Calculated properties

* orthorhombic SrCuO₂, Ba_Sr, on 1 of 8 sublattice sites: SevenNet-0 (machine-learned potential) substitution energy 0.40 eV